DFT results

At the r²SCAN+rVV10 level, vacancy-compensated Sc-doped Pca2₁ Hf0.5Zr0.5O2, Sc on 6.25% of cation sites and vacancies on 1.56% of O sites ((001) film at 0% biaxial strain, one quasi-random Hf15Zr15Sc2O63 cell) shows an effective coordination number of oxygen of 3.4 and a mean bond length around O of 2.134 Å.

At the optB88-vdW//rev-vdW-DF2 level, the reaction AlH(Me-amd)* → Al(Me-amd)* + H* on Al/Ni-terminated NiAl(110) (Me-amd: N,N'-dimethylacetamidinate) (remark: this method puts whole depositions too far uphill) shows a ΔE_rxn (species adsorbed separately) of -0.04 eV.

At the ωB97M-V//r²SCAN+rVV10 level, the reaction Al* + 3 Hacac(g) → Al vacancy holding 3 H + Al(acac)3(g) at a top Al atom (originally bonded to 3 O) on pristine α-Al2O3(0001) (1.37 nm² cell) (remark: r2SCAN+rVV10 missed its lab check on which materials etch) shows an overall reaction energy per removed atom of -3.21 eV.

At the transition-state theory on r²SCAN+rVV10 level, the reaction Si-O + HF → Si-F + H-O of one molecule with one Si-O bond in densified a-SiO2 (at one 1.63 Å bond picked as typical, with the attacked Si bonded to 4 O, and the leaving O to 2 Si at an angle of 131° to the bond) (remark: not checked against measurements; the glass is a bond-switching model; the highest of 2 saddles; no tunnelling or back reaction) shows a log10 of the frequency factor in s⁻¹ at 25 °C, zero-point term included of 13.6, a lg k at 400 °C (rate constant k in s⁻¹, reactant molecule already beside the bond) of 2.2, a log₁₀ k_eff (effective rate per bond in s⁻¹, equilibrium with 1 bar gas, 400 °C) of -2.1, a log10 of the frequency factor in s⁻¹ at 400 °C, zero-point term included of 12.8, a lg k at 900 °C (rate constant k in s⁻¹, reactant molecule already beside the bond) of 6.5 and a log₁₀ k_eff (effective rate per bond in s⁻¹, equilibrium with 1 bar gas, 900 °C) of 1.2.

At the ωB97X-D3(BJ) level, the pre-reaction complex of the gas-phase oxidative addition Mo(CO)5 + SiH2Cl2 → MoH(SiHCl2)(CO)5 (singlet) shows a d(Si–H) for the bond broken by the reaction of 1.47 Å, a silicon-hydrogen bond order from Mayer analysis for the bond that the reaction breaks of 0.95, a Mo–Si distance (bond formed in the reaction) of 3.70 Å, a bond order (Mayer) of the Mo–Si bond formed on going from reactants to products of 0.00, a Mo–H distance (bond formed in the reaction) of 3.76 Å and a bond order (Mayer) of the Mo–H bond formed on going from reactants to products of 0.00.

According to DFT-r2SCAN, the 17 non-hydroxyl O atoms (those within 4 Å of the defect) at an O vacancy holding two H (charge +2; as one H on metal and a hydroxyl; the missing O was bonded to 1 Ga and 2 Zn; nearest metals Ga at 1.8 Å, Zn at 2.5 Å, Zn at 2.8 Å, In at 3.1 Å and Ga at 3.7 Å) in low-density a-InGaZnO4 (ρ = 4.75 g/cm³) (remark: not checked against measurements; a learned potential made the glass; without the cell's charged background, about 0.2 eV higher per unit of positive charge) has an average defect-induced change in the initial-state O 1s binding energy of the same atoms of 0.25 eV.

At the ωB97M-V/C-PCM//B3LYP-D4 level, Si–N bond cleavage in Si(CH3)(NH2)2-NHSiH3 (a cluster model of SiCN) by HF together with H3O⁺ in aqueous solution (3 further explicit waters, etchant at 1 mol/L, its parts already together, associative path) (remark: this method missed its lab check) shows a ΔG of the reactant complex vs. separated reactants (25 °C) of -42.0 kJ mol⁻¹, a Gibbs free energy of the first transition state (Si-F bond formation) relative to the separated reactants at 25 °C of -29.4 kJ mol⁻¹, a ΔG for forming the first intermediate, an adduct, from the separate reactants at 25 °C of -108.1 kJ mol⁻¹, a ΔG(IM2) relative to isolated reactants (adduct, T = 25 °C) of -52.6 kJ mol⁻¹, an Int3 adduct free energy vs. free reactants (25 °C) of -93.7 kJ mol⁻¹ and a relative free energy of the product complex (PC) at 25 °C, with the sum of the isolated reactants set to zero of -144.3 kJ mol⁻¹.

According to r²SCAN+rVV10//rev-vdW-DF2, CH3CH(CH3)O adsorbed on N/Ti-terminated TiN(100) (1.07 nm² cell) (remark: not checked against measurements) has a coverage-dependent average formation energy per adsorbate, θ = 0.9 nm⁻², relative to CH4, H2O and H2 in the gas phase of 0.87 eV, a coverage-dependent average formation energy per adsorbate, θ = 3.7 nm⁻², relative to CH4, H2O and H2 in the gas phase of 0.72 eV, a coverage-dependent average formation energy per adsorbate, θ = 4.7 nm⁻², relative to CH4, H2O and H2 in the gas phase of 0.80 eV, a coverage-dependent average formation energy per adsorbate, θ = 5.6 nm⁻², relative to CH4, H2O and H2 in the gas phase of 0.94 eV and a coverage-dependent average formation energy per adsorbate, θ = 6.5 nm⁻², relative to CH4, H2O and H2 in the gas phase of 1.28 eV.

At the r²SCAN on r²SCAN+rVV10 geometries level, a freestanding (010)-oriented HfO2 thin film 4 cation layers thick, cut from the ferroelectric orthorhombic Pca2_1 phase (polar axis c, in-plane lattice relaxed, with areas as cut, bare) (remark: not checked against measurements) shows a surface energy γ (mean of both faces) of 2.0 J/m2, an E − E(bulk monoclinic P21/c) of 896.1 meV per cation, an E(parent bulk) − E(monoclinic P21/c bulk) of 61.7 meV per cation and an absolute value of the vacuum-level discontinuity across the film of 0.00 eV.

At the HSE06 on r²SCAN geometries level, an O atom (bonded to 3 In and 1 Ga at 2.00 to 2.26 Å) in amorphous In-Ga-Zn oxide (In:Ga:Zn = 3:2:1) (defect-free, quenched sample 1) (remark: such values missed their lab check; a learned potential made the glass) shows a nuclear quadrupole coupling constant C_Q of ¹⁷O of -3.16 MHz.

At the CCSD(T)//ωB97X-D3(BJ) level, electron-impact ion-pair formation from gas-phase Rh(NH2) giving Rh⁺ + NH2⁻ (remark: not checked against measurements; an atom's spin-orbit lowering may be too small) shows a thermochemical reaction threshold ΔE(0 K) of 9.26 eV.

According to DFT-r2SCAN, N_i in hexagonal MoSi2 (remark: this charge state isn't settled; may be far off, from a poor partition) has a Bader charge of the N atom in charge state -3 of -2.39 e.

According to HISS, Hg_Zr in m-ZrO2 (net spin 1 μB at charge -1 and 0 μB at charge -2) (remark: one charge is never the lowest (negative U); such values missed their lab check) has an emission bandwidth at 0 K for electron capture by a center of charge -1 of 0.54 eV.

At the DFT-r2SCAN level, the bcc Mo(110) / about 10 Å of melt-quenched Ta2N / bcc Mo(110) junction (the lowest in energy of 3 small samples, listed from the bottom up, close-packed rows parallel) (remark: a learned potential made the glass; the film has reacted with the leads) shows a mean Bader net charge q of the N atoms in the interfacial layer of -1.71 e and a mean Bader net charge q of the Ta atoms in the interfacial layer of 0.79 e.

At the r²SCAN+rVV10 with HSE06 band edges level, C_i in 2H-MoSe2 in P63/mmc (remark: a lower state may be missing; a further charge may be stable) shows a max. stable charge state q of 0.00 e and a lowest charge state that is stable of -2 e.

At the rev-vdW-DF2//r²SCAN+rVV10 level, the reaction H2S(g) → S(surface) + H2(g) on initially bare Cu(111), after adsorbing 1.5 S per nm² (0.66 nm² cell) (remark: r2SCAN+rVV10 missed its lab check) shows a mean energy of reaction for building up this coverage from zero of -1.21 eV.

At the rev-vdW-DF2 level, the band of the antisymmetric Ge-H stretch of GeH3 bonded to Ge (2 modes per cell) at the reacting site before the step GeH3* → GeH* + H2(g) (at the two atoms of one dimer (Ge-GeH3 and Ge-H)) on Si (001) (2×1 phase, H-capped elsewhere) (2.4 nm² cell) shows an intensity-weighted band centre (harmonic) of 2070 cm⁻¹.

At the DFT-HSE06 level, Lu-substituted wurtzite Al0.75Sc0.25N (8.33% cation-site substitution) (stress-free, one quasi-random Al32Sc12Lu4N48 cell) (remark: this method missed its lab check) shows a theoretical E_g (counting any defect levels) of 4.7 eV.

At the scalar-relativistic PBE0 level, an isolated pair of neutral Al and Si atoms (lowest electronic state found, head-on collision, by centre-of-mass energy) (remark: not checked against measurements) shows a minimum approach distance at an energy of 1000 eV of 0.3785 Å and a minimum approach distance at an energy of 3000 eV of 0.2321 Å.

At the rev-vdW-DF2 level, the reaction BF* + H* → HF* + B* on Rh(111) shows a boron-fluorine distance in the activated complex (bond being broken) of 1.69 Å, a forming F-H bond distance at the TS of 1.03 Å, a ν‡ (magnitude of the imaginary frequency, fixed slab) of 359 cm⁻¹, a net Bader charge of the adsorbate at the transition state of 0.47 e and a ΔZPE‡ (forward) of -0.02 eV.

According to DFT-HSE06, Zn_Hf in zircon-type HfSiO4 (in its lowest form at each charge) (remark: not checked against measurements) has a relaxation volume at charge -2, Fermi level at the top of the valence band of 2.8 Å^3, a relaxation volume (charge state -2, electron reservoir at the CBM) of -5.1 Å^3, a ∂E^f/∂ε_biax, (001) plane, tensile ε > 0, q = -2, E_F = VBM of 14 meV/% and a first derivative of the defect formation energy with respect to tensile strain, [100] uniaxial stress, q = -2, Fermi level pinned at the top of the valence band of 7 meV/%.

At the harmonic transition-state theory on r²SCAN+rVV10//rev-vdW-DF2 level, the elementary step CH3C(C)C(C)CH2* + * → CH2C(C)C(C)CH2* + H* on Ru(10-15) (remark: the same calculation in rev-vdW-DF2 missed its lab check on barriers) shows a base-10 logarithm of the forward reaction rate constant in s⁻¹ at 200 °C of 5.8, a base-10 logarithm of the forward reaction rate constant in s⁻¹ at 300 °C of 7.0, a base-10 logarithm of the forward reaction rate constant in s⁻¹ at 400 °C of 7.8 and a log10 of the backward rate constant in site⁻¹ s⁻¹ at 300 °C and unit coverages of 3.9.

At the a collision-limit estimate on ωB97M-V//PBE0-D3(BJ) level, the gas-phase reaction MoCl6 → MoCl5 + Cl (remark: not checked against measurements) shows a log10 k_∞ (s⁻¹), upper bound, 200 °C of 7.9, a log10 k_∞ (s⁻¹), upper bound, 300 °C of 9.7 and a log10 k_∞ (s⁻¹), upper bound, 400 °C of 10.9.

According to PBEsol ΔSCF on r²SCAN+rVV10 geometries, a surface N atom (bonded to 2 Si, and to In of the adsorbate; 1.4 Å below the adsorbate-free surface's top heavy atom) beside the adsorbed product of the step N-H* + InMe3 → N-InMe2* + CH4 on β-Si3N4(0001) with 6.0 NH2 and 6.0 NH per nm² (coverage 0.67 per nm²) (remark: its lab check passed, but had no case like this; the product may have lower forms) has an E_B(N 1s) (adsorbate-free surface E_vac = 0, calibrated to one experimental line) of 399.86 eV and a ΔBE(N 1s) vs. the substrate peak of -0.69 eV.